First-principles data

1. Zr<sub>2</sub>PtPdGa<sub>2</sub> in P-6m2, No. 187: DFT-r2SCAN cell volume per atom 17.1 Å^3/atom
2. Cr<sub>8</sub>Al<sub>3</sub>B in P422, No. 89: MS1 cell volume per atom 11.9 Å^3/atom
3. CdInSbSe in R3m: PET-OMAD-S (machine-learned potential) cell volume per atom 31.5 Å^3/atom
4. ordered Ti<sub>0.5</sub>Zr<sub>0.5</sub>WSi in I4mm, No. 107: DFT-r2SCAN cell volume per atom 16.5 Å^3/atom
5. ordered GaP<sub>0.5</sub>As<sub>0.5</sub> in P2<sub>1</sub>/m, No. 11: DFT (LDA) cell volume per atom 21.3 Å^3/atom
6. PbReF6 in R-3: DFT-HSE06 cell volume per atom 20.4 Å^3/atom
7. Ta2TiSnS8 in P-1: HSE06+D3(BJ) cell volume per atom 19.5 Å^3/atom
8. ordered Zn<sub>2</sub>PbSe<sub>2</sub>Te<sub>0.5</sub>S<sub>0.5</sub> in Cm, No. 8: DFT-PBEsol cell volume per atom 26.9 Å^3/atom